DFT results

the gas-phase reaction Ti(N(CH3)2)2Cl2 → Ti(N(CH3)2)2Cl + Cl | a collision-limit estimate on CCSD(T)//PBE0-D3(BJ) with Lindemann falloff (remark: not checked against measurements) | log k upper limit (base 10, k in s⁻¹) at 300 °C and 100 Pa N2: -23.8